[PET-OMat-S (machine-learned potential)] MnFeRuNi5 in Pmm2: E_form = 0.0 eV/atom
[DFT-PBE] tetranickel nitride in P-43m (remark: doubtful: it includes the strain energy of another functional's geometry): E_form = 0.2 eV/atom
[PBE+D3(BJ)] ordered Ta₀.₇₅Nb₀.₂₅S₁.₇₅Se₀.₂₅ in P3m1: E_form = -1.1 eV/atom
[DFT-PBE] Zr3Si3N8 in P-6: E_form = -1.1 eV/atom
[DFT-PBEsol] Ba2TiNbO6 in P4/mmm: E_form = -3.1 eV/atom
[rev-vdW-DF2] ZnSnO2 in P4mm: E_form = -1.3 eV/atom
[WC] ordered Sn₀.₂₅Si₀.₇₅O₂ in C2 (remark: doubtful: it includes the strain energy of another functional's geometry): E_form = -2.4 eV/atom
[DFT (LDA)] InCuO in C2/m (remark: doubtful: it includes the strain energy of another functional's geometry): E_form = -0.5 eV/atom